Relaxed structures from a DFT study of these cases:
- an O vacancy with Mg in place of Hf beside it near the interface of amorphous HfO2 on amorphous In2O3
- an O vacancy near the interface of amorphous HfO2 on amorphous In2O3

They can include metastable forms and reference structures, such as a clean host or a free molecule. Learned potentials proposed many of the starting structures, and made any amorphous part.

A periodic cell (Hf39In52MgO157, charge +3, net moment 1 μB), relaxed in r2SCAN:
249
Lattice="11 0 0 0 11 0 0 0 26.2338" pbc="T T T"
O 10.885 9.481 0.021
Hf 7.705 8.147 0.227
Hf 5.462 5.556 0.272
O 5.841 9.502 0.25
O 9.516 7.197 0.351
O 1.073 0.802 0.517
O 10.914 4.548 0.472
In 9.774 0.189 0.62
In 1.772 5.638 0.643
O 3.78 6.518 0.593
O 7.714 0.854 0.709
O 2.671 3.66 0.981
In 0.721 2.795 1.216
O 2.699 9.601 1.198
In 5.734 0.383 1.365
In 4.359 8.351 1.459
O 3.776 1.275 1.569
O 6.397 7.283 1.652
O 8.621 9.395 1.68
O 9.87 1.961 1.831
In 10.629 8.433 1.932
In 7.92 2.924 2.004
O 5.519 4.674 2.056
O 1.487 7.377 2.158
In 2.116 0.203 2.447
O 6.094 2.073 2.598
In 4.167 3.114 2.656
O 1.067 5.203 2.84
O 8.198 4.803 2.978
O 0.172 10.284 3.067
O 1.363 2.097 3.186
O 5.564 10.214 3.201
In 7.416 9.232 3.333
In 6.436 5.99 3.422
In 10.081 5.451 3.531
O 4.233 7.59 3.468
O 9.999 7.554 3.754
In 10.283 1.519 3.855
In 2.419 6.569 3.932
O 8.247 2.098 4.074
O 3.479 4.577 4.147
In 6.319 1.038 4.533
O 7.13 7.615 4.49
O 2.65 10.647 4.468
O 4.331 2.077 4.606
O 10.447 3.567 4.57
In 1.556 3.73 4.593
In 4.212 9.159 4.896
O 7.839 10.512 4.907
In 0.766 9.716 5.055
O 6.378 5.077 5.394
O 2.201 8.177 5.391
In 8.267 3.679 5.476
O 10.662 0.582 5.649
O 9.221 5.566 5.639
O 1.301 5.673 5.601
In 8.909 7.595 5.649
In 4.761 3.787 5.795
In 3.164 0.985 6.075
O 6.662 2.463 6.188
O 5.067 10.775 6.155
O 1.788 2.684 6.382
O 10.309 8.994 6.461
In 8.927 10.68 6.623
O 4.576 7.989 6.688
In 10.75 5.051 6.991
In 5.983 6.397 7.118
In 2.598 6.855 7.105
O 4.141 5.272 7.232
O 7.518 7.942 7.18
O 4.164 2.41 7.449
O 9.62 3.216 7.368
O 1.847 0.004 7.484
In 0.295 1.683 7.479
In 5.966 1.427 7.829
In 5.71 9.398 7.891
O 7.367 10.832 8.072
O 1.526 5.159 8.167
O 10.063 0.208 8.342
O 10.044 6.554 8.302
In 2.929 3.724 8.496
In 0.264 9.337 8.477
O 7.251 5.227 8.592
O 1.684 7.809 8.764
O 4.691 0.023 9.001
In 8.198 7.231 9.076
O 5.907 7.75 9.177
O 1.459 2.29 9.303
In 8.649 3.534 9.309
In 2.65 0.506 9.467
O 6.6 2.473 9.545
O 9.486 8.918 9.679
In 0.582 6.105 9.758
O 10.375 4.396 10.027
In 8.635 10.879 9.992
O 3.996 4.278 10.165
In 6.002 4.546 10.163
O 1.21 10.225 10.188
O 9.29 1.859 10.621
In 5.558 0.936 10.822
O 6.702 10.127 10.874
In 0.308 2.881 11.087
O 7.85 7.314 11.204
In 5.678 8.101 11.239
O 3.567 1.206 11.275
O 7.773 4.29 11.336
In 1.929 8.736 11.352
O 1.611 4.908 11.496
O 0.359 7.306 11.478
O 3.571 7.633 11.577
O 5.664 5.971 11.7
In 9.556 8.29 11.802
In 3.607 5.493 11.905
O 9.085 10.286 12.114
O 6.673 1.352 12.481
In 8.328 2.632 12.469
O 0.942 1.657 12.727
In 7.605 5.87 12.743
O 10.231 3.73 12.919
In 3 2.211 13.04
In 0.201 5.563 12.95
O 4.51 3.664 13.081
O 1.197 9.624 13.095
In 7.11 10.402 13.117
O 5.711 8.867 13.228
O 9.498 6.867 13.451
In 10.519 10.844 13.518
O 9.339 1.535 14.015
O 3.986 5.611 14.076
O 1.702 3.851 14.18
O 7.28 3.417 14.265
O 3.756 0.878 14.464
Hf 0.182 2.628 14.593
O 6.634 5.958 14.563
O 9.306 9.373 14.662
In 2.303 10.349 14.696
O 0.798 6.29 14.815
Hf 5.461 4.164 14.877
Mg 4.84 8.155 14.893
O 7.056 0.246 15.096
O 0.639 0.579 15.201
Hf 10.447 7.806 15.348
Hf 2.482 5.368 15.534
O 6.741 8.443 15.571
Hf 8.042 2.076 15.651
O 9.716 3.506 15.715
O 1.189 8.793 15.695
O 3.655 3.686 15.956
O 3.897 9.676 15.953
O 3.463 7.094 16.108
Hf 4.977 0.569 16.159
O 5.972 2.461 16.269
O 9.205 6.28 16.252
Hf 7.214 6.62 16.425
Hf 8.178 9.924 16.476
O 9.281 0.654 16.613
O 0.965 2.509 16.634
O 5.774 5.179 16.74
O 9.854 8.781 17.056
Hf 2.445 8.465 17.256
Hf 0.223 0.798 17.405
Hf 9.43 4.561 17.376
O 1.933 5.002 17.435
O 6.329 10.711 17.419
O 3.644 1.021 17.552
O 8.096 3.051 17.565
O 7.295 8.282 17.596
Hf 2.672 3.035 17.681
O 1.411 10.239 17.971
Hf 6.327 3.846 18.094
O 0.903 7.378 18.102
O 7.71 5.508 18.285
O 4.505 3.248 18.611
O 10.73 4.401 18.802
O 8.562 10.135 18.808
O 10.139 1.508 19.03
O 1.574 1.594 18.962
Hf 10.307 8.547 19.032
O 3.318 8.947 19.104
Hf 6.574 9.659 19.113
Hf 2.968 0.052 19.387
Hf 1.359 5.752 19.368
O 5.902 7.85 19.582
O 2.213 3.81 19.668
O 3.291 6.158 19.675
O 9.094 7.232 19.851
O 5.005 10.739 19.882
Hf 0.303 2.869 20.149
O 6.18 4.436 20.121
Hf 7.192 6.373 20.264
Hf 8.992 0.509 20.404
O 10.592 9.961 20.411
O 7.257 1.761 20.57
Hf 4.146 3.619 20.563
O 0.541 7.484 20.599
Hf 4.085 7.621 20.602
O 3.692 1.649 20.837
O 7.223 10.206 21.042
O 0.367 4.902 21.181
O 2.054 10.636 21.213
O 9.64 2.427 21.329
O 8.512 5.098 21.291
Hf 5.678 0.742 21.544
O 5.507 6.559 21.61
Hf 7.523 3.439 21.825
Hf 9.959 6.504 21.862
Hf 0.927 9.081 21.864
O 1.143 2.422 21.998
O 3.252 4.67 22.023
O 7.86 7.527 22.004
O 2.821 7.989 22.134
O 5.441 2.802 22.165
O 9.298 0.102 22.38
O 10.05 8.487 22.687
O 4.31 10.859 22.722
Hf 2.551 1.022 22.803
Hf 8.066 9.519 22.884
Hf 1.371 4.406 23.025
O 6.541 4.718 23.234
O 0.669 6.416 23.212
Hf 10.286 1.712 23.265
Hf 6.579 6.736 23.433
O 6.815 0.267 23.507
O 8.291 2.743 23.507
Hf 4.511 4.347 23.631
O 6.188 8.769 23.644
O 0.855 0.455 23.714
O 3.053 2.768 23.819
O 9.219 6.233 23.92
O 1.192 8.932 23.921
O 10.836 3.571 24.035
Hf 2.666 7.239 24.117
O 4.661 6.352 24.151
O 2.53 5.173 24.524
Hf 5.059 10.257 24.537
Hf 10.472 7.821 24.745
O 8.587 8.978 24.813
O 3.16 0.381 24.862
O 9.405 1.067 25.004
O 3.551 8.87 24.99
Hf 7.465 1.719 25.072
In 9.403 4.628 25.265
O 5.498 1.119 25.537
O 4.978 3.866 25.549
O 6.947 6.516 25.483
Hf 1.807 10.063 25.579
O 1.25 7.254 25.669
In 3.576 2.218 25.858
O 7.868 3.521 26.149

A periodic cell (Hf39In52MgO157, charge +3, net moment 1 μB), relaxed in r2SCAN:
249
Lattice="11 0 0 0 11 0 0 0 26.2338" pbc="T T T"
O 10.866 9.487 0.022
Hf 7.688 8.158 0.198
Hf 5.488 5.528 0.271
O 9.497 7.186 0.322
O 5.832 9.503 0.25
O 1.059 0.796 0.539
O 10.903 4.554 0.48
In 9.758 0.196 0.613
In 1.78 5.621 0.558
O 3.803 6.484 0.598
O 7.697 0.88 0.722
O 2.659 3.65 0.987
In 0.708 2.797 1.235
O 2.689 9.576 1.208
In 5.719 0.376 1.369
In 4.359 8.333 1.425
O 3.761 1.264 1.577
O 6.426 7.274 1.659
O 8.618 9.394 1.66
O 9.866 1.956 1.853
In 10.619 8.401 1.903
In 7.908 2.896 2.014
O 5.539 4.646 2.057
O 1.449 7.278 2.13
In 2.107 0.178 2.453
O 6.084 2.051 2.626
In 4.17 3.093 2.656
O 1.055 5.123 2.864
O 8.173 4.731 3.122
O 0.174 10.227 3.071
O 1.344 2.06 3.203
O 5.562 10.189 3.198
In 7.411 9.195 3.3
In 6.377 5.99 3.434
O 4.254 7.537 3.437
In 10.09 5.413 3.557
O 9.957 7.511 3.72
In 10.278 1.479 3.877
In 2.433 6.513 3.884
O 8.248 2.029 4.082
O 3.49 4.55 4.146
In 6.32 0.984 4.537
O 7.082 7.611 4.5
O 2.651 10.599 4.471
O 4.31 2.045 4.609
O 10.443 3.532 4.631
In 1.569 3.679 4.594
In 4.23 9.111 4.874
O 7.852 10.441 4.906
In 0.769 9.647 5.044
O 2.221 8.114 5.336
In 8.229 3.689 5.399
O 6.359 5.063 5.403
O 1.312 5.623 5.605
In 8.873 7.568 5.604
O 10.673 0.512 5.659
O 9.247 5.55 5.711
In 4.764 3.738 5.802
In 3.162 0.938 6.066
O 5.083 10.738 6.129
O 6.653 2.449 6.172
O 1.776 2.636 6.388
O 10.321 8.899 6.468
In 8.945 10.605 6.621
O 4.592 7.939 6.671
In 10.793 4.913 6.979
In 2.607 6.779 7.042
O 4.134 5.21 7.242
In 5.976 6.337 7.154
O 7.558 7.854 7.21
O 9.634 3.139 7.402
In 0.293 1.629 7.495
O 4.161 2.344 7.456
O 1.849 10.956 7.486
In 5.979 1.365 7.797
In 5.734 9.332 7.886
O 7.388 10.775 8.056
O 1.526 5.071 8.183
O 10.079 0.134 8.353
In 2.955 3.665 8.523
O 10.009 6.237 8.523
In 0.303 9.317 8.484
O 7.206 5.16 8.613
O 1.628 7.72 8.634
O 4.718 10.942 8.948
In 8.144 7.159 9.136
O 5.902 7.672 9.174
O 1.455 2.244 9.33
In 8.609 3.484 9.288
In 2.674 0.438 9.44
O 6.598 2.393 9.529
O 9.512 8.811 9.645
In 0.789 6.09 9.835
O 10.307 4.506 10.002
In 8.672 10.809 9.998
O 3.959 4.214 10.222
In 5.958 4.462 10.205
O 1.273 10.132 10.187
O 9.35 1.853 10.585
In 5.619 0.797 10.774
O 6.755 10.003 10.834
In 0.327 2.917 11.088
O 3.626 0.991 11.235
O 7.859 7.258 11.236
O 7.77 4.226 11.286
In 5.664 8.004 11.256
O 1.606 4.865 11.496
O 0.425 7.301 11.511
O 3.551 7.528 11.472
In 1.98 8.752 11.492
O 5.684 5.894 11.742
In 9.588 8.23 11.792
In 3.634 5.413 12.083
O 9.127 10.237 12.093
O 6.735 1.228 12.423
In 8.316 2.579 12.432
O 1.046 1.765 12.744
O 10.2 3.744 12.819
In 7.664 5.776 12.753
In 3.121 2.094 12.918
In 0.248 5.556 13.035
O 4.464 3.598 13.065
O 1.183 9.683 13.138
In 7.114 10.299 13.142
O 5.653 8.823 13.213
O 9.518 6.841 13.455
In 10.464 10.827 13.588
O 9.345 1.558 13.99
O 7.234 3.424 14.184
O 4.003 5.947 14.182
O 1.52 4.098 14.253
O 3.765 0.863 14.45
Hf 0.188 2.675 14.58
O 6.685 5.954 14.55
O 9.219 9.376 14.65
Hf 5.375 4.222 14.785
O 0.866 6.52 14.793
Mg 4.733 7.931 14.846
In 2.283 10.393 14.75
O 7.026 0.26 15.077
O 0.613 0.627 15.201
Hf 10.427 7.854 15.377
Hf 7.988 2.119 15.603
Hf 2.505 5.521 15.552
O 6.642 8.452 15.569
O 9.671 3.549 15.656
O 1.13 8.912 15.765
O 3.597 3.776 15.912
O 3.86 9.691 15.978
Hf 4.94 0.572 16.156
O 5.915 2.5 16.217
O 9.205 6.324 16.26
Hf 7.191 6.652 16.409
O 3.43 7.149 16.39
Hf 8.116 9.964 16.481
O 9.231 0.691 16.594
O 0.91 2.551 16.622
O 5.731 5.233 16.703
O 9.808 8.854 17.064
Hf 9.404 4.582 17.344
Hf 2.404 8.555 17.315
Hf 0.161 0.844 17.412
O 1.858 5.042 17.433
O 6.308 10.759 17.424
O 3.581 1.053 17.526
O 8.045 3.09 17.509
Hf 2.616 3.108 17.645
O 7.266 8.32 17.594
Hf 6.268 3.886 18.033
O 0.842 7.431 18.112
O 1.305 10.304 18.075
O 7.682 5.532 18.259
O 4.45 3.288 18.583
O 10.672 4.436 18.807
O 8.521 10.184 18.824
O 10.088 1.556 19.035
O 1.53 1.672 18.951
Hf 10.272 8.607 19.032
Hf 6.538 9.7 19.118
O 3.266 9.021 19.168
Hf 1.311 5.797 19.348
Hf 2.918 0.135 19.395
O 5.864 7.895 19.587
O 2.17 3.864 19.665
O 3.246 6.186 19.685
O 9.068 7.266 19.842
O 4.975 10.817 19.856
Hf 0.262 2.92 20.148
O 6.141 4.47 20.079
Hf 7.164 6.401 20.223
Hf 8.954 0.55 20.416
O 10.536 10.004 20.44
Hf 4.102 3.688 20.535
O 7.225 1.801 20.583
O 0.506 7.531 20.607
Hf 4.049 7.652 20.594
O 3.651 1.709 20.833
O 7.173 10.249 21.054
O 0.321 4.945 21.185
O 2.005 10.701 21.225
O 9.603 2.47 21.338
O 8.462 5.143 21.286
Hf 5.63 0.797 21.522
O 5.481 6.567 21.59
Hf 7.488 3.479 21.824
Hf 9.92 6.549 21.846
Hf 0.893 9.128 21.856
O 1.105 2.47 22.007
O 3.207 4.704 22.033
O 7.827 7.572 21.991
O 5.4 2.857 22.147
O 2.798 8.035 22.129
O 9.255 0.148 22.398
O 10.022 8.524 22.689
O 4.284 10.904 22.722
Hf 2.508 1.06 22.809
Hf 8.035 9.553 22.882
Hf 1.327 4.446 23.021
O 6.512 4.741 23.25
O 0.644 6.461 23.216
Hf 10.252 1.757 23.269
Hf 6.54 6.761 23.398
O 6.79 0.296 23.536
O 8.248 2.777 23.515
Hf 4.481 4.365 23.618
O 6.165 8.794 23.65
O 0.817 0.506 23.726
O 3.03 2.792 23.831
O 9.197 6.263 23.908
O 1.175 8.975 23.912
O 10.796 3.618 24.041
O 4.618 6.376 24.113
Hf 2.648 7.272 24.09
O 2.485 5.201 24.544
Hf 5.038 10.289 24.526
Hf 10.459 7.844 24.723
O 8.578 9.014 24.811
O 3.131 0.388 24.868
O 9.381 1.119 25.023
O 3.541 8.88 24.993
Hf 7.438 1.748 25.074
In 9.377 4.676 25.281
O 4.957 3.871 25.538
O 6.916 6.54 25.46
O 5.473 1.133 25.558
Hf 1.795 10.058 25.591
O 1.249 7.304 25.665
In 3.556 2.22 25.858
O 7.834 3.57 26.18

A periodic cell (Hf39In52MgO157, charge +4), relaxed in r2SCAN:
249
Lattice="11 0 0 0 11 0 0 0 26.2338" pbc="T T T"
O 10.899 9.434 0.086
Hf 7.7 8.168 0.228
Hf 5.504 5.434 0.323
O 5.834 9.46 0.252
O 10.95 4.383 0.423
In 1.835 5.479 0.4
O 9.503 7.202 0.373
In 9.689 0.109 0.498
O 1.149 0.683 0.523
O 7.669 0.846 0.615
O 3.846 6.418 0.676
O 2.654 3.57 1.015
In 0.71 2.634 1.191
O 2.798 9.503 1.292
In 5.75 0.319 1.37
In 4.447 8.257 1.539
O 3.792 1.201 1.582
O 8.623 9.461 1.658
O 9.868 1.8 1.773
O 6.527 7.35 1.818
In 7.965 2.865 2.01
In 10.575 8.455 2.015
O 5.563 4.647 2.136
O 0.874 5.896 2.349
In 2.187 0.102 2.524
O 6.117 2.025 2.582
In 4.182 3.063 2.644
O 1.305 7.309 2.608
O 8.253 4.704 3.1
O 1.378 1.988 3.18
O 5.685 10.141 3.217
O 0.272 10.188 3.237
In 7.509 9.032 3.357
In 6.553 5.95 3.478
O 4.231 7.574 3.559
In 10.14 5.493 3.672
O 9.548 7.565 3.655
In 10.288 1.29 3.79
O 8.289 1.93 4.017
O 3.332 4.536 4.133
In 2.52 6.545 4.203
O 10.418 3.45 4.328
In 6.404 0.94 4.5
O 2.804 10.528 4.513
O 4.326 2.095 4.568
In 1.492 3.56 4.628
O 6.926 7.599 4.723
O 7.978 10.352 4.912
In 4.463 9.139 4.955
O 0.87 5.566 5.156
In 0.97 9.751 5.312
In 8.354 3.588 5.376
O 6.418 4.993 5.379
O 10.725 0.583 5.684
O 9.17 5.557 5.735
In 8.881 7.621 5.703
O 2.281 8.057 5.688
In 4.794 3.768 5.764
In 3.281 0.971 6.065
O 6.736 2.416 6.111
O 5.215 10.855 6.09
O 1.833 2.687 6.452
O 10.388 8.927 6.501
In 9.012 10.647 6.637
O 4.755 8.079 6.817
In 6.135 6.375 7.026
In 10.751 5.102 7.05
O 4.246 5.333 7.168
O 9.678 3.177 7.273
O 7.614 7.932 7.33
O 4.242 2.437 7.41
In 2.928 7.035 7.441
O 1.926 10.935 7.352
In 0.33 1.637 7.512
In 6.029 1.38 7.738
O 1.644 5.28 7.992
In 5.911 9.333 8.117
O 7.464 10.831 8.095
O 10.155 0.102 8.366
In 2.93 3.707 8.427
O 10.2 6.683 8.377
O 7.33 5.184 8.554
In 0.177 9.094 8.578
O 4.744 10.978 8.889
O 1.838 7.795 9.04
In 8.674 3.464 9.228
In 8.254 7.107 9.188
O 1.555 2.219 9.278
O 5.928 7.597 9.278
In 2.67 0.36 9.376
O 6.622 2.441 9.478
O 10.518 4.289 9.726
In 0.721 6.024 9.806
O 9.447 8.861 9.779
In 8.706 10.846 10.018
O 3.998 4.325 10.085
In 6.02 4.529 10.122
O 1.206 10.15 10.163
O 9.359 1.831 10.565
In 5.632 0.867 10.722
O 6.729 10.046 10.807
In 0.367 2.908 11.043
O 3.632 0.938 11.172
O 7.854 4.26 11.207
O 7.887 7.192 11.287
In 5.715 7.966 11.322
In 1.963 8.681 11.375
O 1.615 4.859 11.463
O 0.356 7.255 11.518
O 3.598 7.556 11.699
O 5.705 5.821 11.787
In 9.552 8.241 11.892
In 3.633 5.354 12
O 9.096 10.258 12.15
O 6.723 1.31 12.405
In 8.357 2.605 12.364
O 1.046 1.762 12.717
O 10.221 3.765 12.8
In 7.672 5.699 12.813
In 3.132 1.986 12.867
O 4.452 3.509 13.023
In 0.258 5.578 13.024
O 1.188 9.643 13.093
In 7.106 10.378 13.107
O 5.821 8.772 13.27
O 9.486 6.842 13.538
In 10.505 10.843 13.576
O 9.348 1.581 13.953
O 7.291 3.616 14.133
O 3.971 5.811 14.12
O 1.511 4.136 14.239
O 3.805 0.759 14.384
Hf 0.205 2.697 14.539
O 6.539 6.146 14.552
Mg 4.898 7.565 14.576
Hf 5.308 4.197 14.736
O 9.282 9.428 14.722
In 2.284 10.317 14.72
O 0.855 6.544 14.796
O 7.075 0.29 15.057
O 0.672 0.661 15.182
Hf 10.39 7.84 15.401
Hf 7.989 2.179 15.515
Hf 2.479 5.545 15.533
O 9.681 3.529 15.64
O 1.051 8.933 15.82
O 3.589 3.789 15.9
O 6.701 8.537 15.865
Hf 4.92 0.609 16.139
O 5.919 2.524 16.1
O 9.194 6.208 16.223
O 3.461 7.229 16.199
O 3.742 9.85 16.181
Hf 7.221 6.566 16.413
Hf 8.194 10.102 16.523
O 9.294 0.749 16.562
O 0.928 2.626 16.608
O 5.772 5.181 16.682
O 9.572 8.644 17.13
Hf 9.431 4.525 17.344
Hf 2.459 8.572 17.28
Hf 0.234 0.901 17.385
O 1.916 5.131 17.447
O 6.658 8.306 17.353
O 6.338 10.851 17.396
O 3.603 1.19 17.509
O 8.036 3.064 17.476
Hf 2.637 3.166 17.647
Hf 6.298 3.887 18.063
O 1.328 10.329 18.072
O 0.853 7.478 18.164
O 7.701 5.532 18.266
O 4.469 3.353 18.593
O 10.71 4.468 18.803
O 8.447 10.177 18.763
O 1.547 1.716 18.931
O 10.102 1.571 18.997
Hf 10.3 8.601 19.074
O 3.385 9.046 19.096
Hf 6.446 9.781 19.105
Hf 2.936 0.161 19.329
Hf 1.326 5.852 19.382
O 5.963 7.92 19.566
O 2.189 3.908 19.67
O 3.256 6.253 19.725
O 4.978 10.918 19.843
O 9.064 7.295 19.866
Hf 0.276 2.945 20.123
O 6.164 4.49 20.111
Hf 7.183 6.419 20.279
Hf 8.93 0.563 20.366
O 10.49 10.056 20.449
Hf 4.107 3.707 20.549
O 7.213 1.832 20.556
Hf 4.069 7.724 20.609
O 0.488 7.606 20.677
O 3.641 1.744 20.856
O 7.143 10.249 21.028
O 2.088 10.667 21.103
O 0.335 4.984 21.188
O 9.606 2.473 21.296
O 8.499 5.154 21.312
Hf 5.655 0.818 21.558
O 5.495 6.638 21.591
Hf 7.494 3.501 21.816
Hf 9.941 6.59 21.887
O 1.128 2.511 21.968
O 7.847 7.556 22.044
Hf 0.866 9.285 21.957
O 3.222 4.708 22.057
O 2.795 8.084 22.135
O 5.411 2.857 22.179
O 9.141 0.184 22.35
Hf 2.519 1.038 22.717
O 4.284 10.876 22.692
O 10.016 8.555 22.757
Hf 8.032 9.549 22.89
Hf 1.323 4.429 22.997
O 0.717 0.292 23.222
Hf 10.241 1.728 23.178
O 6.503 4.751 23.255
O 0.643 6.438 23.274
Hf 6.517 6.76 23.445
O 6.762 0.304 23.51
O 8.251 2.792 23.5
Hf 4.477 4.326 23.645
O 6.17 8.8 23.647
O 3.016 2.738 23.835
O 10.809 3.563 24
O 9.206 6.251 23.972
O 1.188 8.929 23.993
O 4.593 6.351 24.084
Hf 2.644 7.258 24.063
O 2.489 5.163 24.545
Hf 5.002 10.248 24.515
O 3 0.296 24.789
Hf 10.47 7.816 24.792
O 8.586 9.045 24.85
O 9.39 1.111 24.948
Hf 7.403 1.73 25.033
O 3.584 8.808 25.008
In 9.39 4.583 25.256
O 5.415 1.083 25.52
O 6.851 6.566 25.527
O 4.925 3.824 25.57
Hf 1.872 9.894 25.747
O 1.31 7.299 25.754
In 3.511 2.102 25.852
O 7.805 3.554 26.176

A periodic cell (Hf39In52MgO157, charge -1, net moment 1 μB), relaxed in r2SCAN:
249
Lattice="11 0 0 0 11 0 0 0 26.2338" pbc="T T T"
O 10.874 9.483 0.014
Hf 7.694 8.154 0.219
O 5.859 9.482 0.201
Hf 5.474 5.55 0.29
O 9.504 7.14 0.256
O 10.961 4.576 0.41
O 3.808 6.54 0.539
In 9.816 0.227 0.625
O 1.057 0.827 0.552
O 7.722 0.855 0.723
In 1.745 5.727 0.715
O 2.698 3.699 0.981
O 2.808 9.686 1.123
In 5.723 0.356 1.362
In 0.747 2.903 1.384
In 4.361 8.342 1.508
O 3.772 1.288 1.571
O 6.431 7.248 1.646
O 8.657 9.335 1.659
O 9.885 1.99 1.856
In 10.692 8.363 1.94
In 7.916 2.893 2.028
O 5.528 4.649 2.055
O 1.487 7.325 2.151
In 2.122 0.162 2.452
O 6.087 2.034 2.607
In 4.172 3.092 2.679
O 1.004 4.808 2.867
O 8.21 4.767 2.979
O 5.573 10.09 3.111
O 0.176 10.222 3.076
O 1.357 1.973 3.254
In 7.459 9.156 3.325
O 4.255 7.452 3.447
In 6.43 5.95 3.452
In 10.112 5.342 3.596
O 9.962 7.455 3.732
In 2.337 6.462 3.843
In 10.264 1.421 3.879
O 8.229 2.017 4.063
O 3.478 4.515 4.167
In 6.324 0.952 4.538
O 7.122 7.573 4.525
O 2.684 10.54 4.451
O 4.334 2 4.607
In 1.548 3.617 4.641
O 10.406 3.431 4.694
In 4.228 9.021 4.881
O 7.891 10.451 4.872
In 0.808 9.622 5.067
O 2.232 8.055 5.34
O 6.395 4.994 5.398
In 8.283 3.574 5.509
O 1.258 5.582 5.581
O 10.697 0.487 5.668
O 9.217 5.482 5.683
In 8.932 7.513 5.659
In 4.766 3.699 5.808
In 3.2 0.866 6.075
O 5.109 10.676 6.072
O 6.652 2.391 6.188
O 1.818 2.535 6.389
O 10.348 8.89 6.456
In 8.993 10.571 6.616
O 4.635 7.883 6.655
In 10.746 4.923 7.037
In 2.625 6.688 7.028
In 6.007 6.292 7.141
O 4.168 5.158 7.236
O 7.56 7.857 7.231
O 9.594 3.084 7.387
In 0.323 1.579 7.51
O 4.18 2.296 7.469
O 1.878 10.844 7.478
In 5.993 1.334 7.832
In 5.793 9.285 7.847
O 7.431 10.779 7.995
O 1.55 4.967 8.158
O 10.151 6.535 8.258
O 10.158 0.058 8.373
In 0.347 9.159 8.543
In 2.962 3.559 8.588
O 7.277 5.169 8.627
O 1.77 7.647 8.65
O 4.749 10.836 8.913
In 8.328 7.116 9.085
O 5.859 7.596 9.156
O 1.463 2.125 9.33
In 8.606 3.44 9.301
In 2.681 0.249 9.435
O 6.593 2.435 9.544
In 0.694 6.035 9.746
O 9.566 8.814 9.723
O 10.336 4.375 9.915
In 8.734 10.799 9.975
O 4.002 4.452 10.126
In 5.996 4.611 10.234
O 1.345 9.937 10.318
O 9.301 1.816 10.627
O 6.844 10.053 10.65
In 5.696 0.792 10.761
O 3.724 1.321 10.898
In 0.293 2.92 11.048
In 5.921 8.117 11.126
O 7.931 7.215 11.197
O 7.726 4.251 11.355
O 1.538 4.724 11.472
O 0.427 7.169 11.464
O 5.64 5.989 11.923
In 9.651 8.251 11.86
In 1.904 8.709 11.927
In 3.512 5.194 12.067
O 9.099 10.313 12.105
O 3.417 7.374 12.22
In 8.275 2.574 12.447
O 6.7 1.194 12.511
O 0.911 1.703 12.726
In 3.091 1.544 12.823
O 10.143 3.709 12.876
In 7.662 5.779 12.853
O 2.571 10.419 12.941
O 4.213 3.328 12.992
In 0.219 5.53 13.014
O 5.719 8.97 13.003
In 10.649 0.012 13.313
In 7.26 10.317 13.307
O 0.125 8.983 13.367
O 9.483 6.744 13.452
Mg 4.901 7.276 13.654
O 9.254 1.547 14.048
O 7.117 3.6 14.226
O 1.417 4.115 14.297
O 4.021 5.589 14.259
O 6.7 6.787 14.443
Hf 0.12 2.698 14.602
O 3.87 1.111 14.734
O 8.693 9.298 14.745
Hf 5.033 3.83 14.763
O 0.799 6.523 14.832
In 2.392 10.447 14.955
O 6.931 0.337 15.222
O 0.59 0.599 15.17
Hf 10.447 8.034 15.162
Hf 7.943 2.233 15.626
Hf 2.416 5.519 15.615
O 9.629 3.641 15.67
O 1.238 8.909 15.753
O 3.439 3.691 16.002
O 5.884 2.537 16.328
O 9.127 6.468 16.255
Hf 7.121 6.783 16.332
Hf 4.95 0.594 16.365
O 5.815 5.185 16.403
O 3.825 9.857 16.413
O 3.342 7.052 16.486
O 9.217 0.869 16.63
Hf 8.171 10.134 16.551
O 0.847 2.517 16.651
O 9.91 9.041 16.976
O 6.932 8.56 17.147
Hf 9.354 4.726 17.321
Hf 0.125 0.829 17.436
Hf 2.428 8.521 17.351
O 8.021 3.213 17.518
O 1.726 5.007 17.46
O 6.427 0.034 17.645
Hf 2.52 3.082 17.745
O 3.607 1.193 17.751
Hf 6.209 4.003 17.933
O 0.799 7.428 18.139
O 1.306 10.311 18.095
O 7.557 5.648 18.199
O 4.37 3.553 18.549
O 10.574 4.457 18.828
O 8.526 10.079 18.819
O 1.438 1.655 19.004
Hf 10.261 8.614 18.978
O 10.028 1.531 19.056
Hf 6.507 9.676 19.087
O 3.178 8.997 19.257
Hf 2.875 0.11 19.424
Hf 1.256 5.799 19.365
O 5.848 7.827 19.434
O 2.109 3.855 19.709
O 3.195 6.196 19.686
O 9.026 7.274 19.757
O 4.935 10.688 19.927
O 6.162 4.455 20.079
Hf 0.187 2.932 20.161
Hf 7.145 6.392 20.212
Hf 8.924 0.514 20.419
O 10.53 9.981 20.418
Hf 4.104 3.682 20.534
O 7.204 1.761 20.589
O 0.457 7.506 20.617
Hf 4.042 7.644 20.581
O 3.664 1.702 20.783
O 7.181 10.21 21.02
O 0.288 4.946 21.198
O 9.552 2.472 21.342
O 8.465 5.135 21.255
O 1.963 10.724 21.269
Hf 5.619 0.767 21.533
O 5.505 6.617 21.561
Hf 7.47 3.468 21.791
Hf 9.893 6.549 21.85
Hf 0.883 9.106 21.843
O 1.067 2.47 22.009
O 3.207 4.702 22.002
O 7.84 7.574 21.963
O 5.386 2.841 22.14
O 2.778 8.009 22.111
O 9.258 0.141 22.387
O 10.016 8.535 22.683
O 4.252 10.922 22.732
Hf 2.478 1.072 22.84
Hf 8.027 9.55 22.88
Hf 1.312 4.452 23.028
O 6.496 4.754 23.191
O 0.603 6.462 23.226
Hf 10.22 1.78 23.28
Hf 6.574 6.758 23.405
O 6.772 0.284 23.495
O 8.199 2.741 23.488
Hf 4.463 4.39 23.614
O 6.155 8.793 23.602
O 0.799 0.556 23.782
O 3.004 2.817 23.825
O 9.14 6.277 23.872
O 1.172 9.002 23.891
O 10.737 3.657 24.002
O 4.636 6.4 24.072
Hf 2.651 7.281 24.097
O 2.515 5.219 24.481
Hf 5.04 10.282 24.529
Hf 10.463 7.86 24.72
O 8.558 9.003 24.799
O 3.133 0.426 24.864
O 3.538 8.91 24.929
O 9.367 1.103 25.011
Hf 7.439 1.761 25.095
In 9.382 4.759 25.331
O 4.976 3.887 25.515
O 6.917 6.527 25.455
O 5.484 1.132 25.551
O 1.256 7.311 25.639
Hf 1.798 10.093 25.597
In 3.548 2.251 25.875
O 7.862 3.553 26.157
